DFT results

* Au1 Cl6 Cs1 (#148): PET-MAD-S 1.6 (machine-learned potential) formation energy per atom -0.78 eV per atom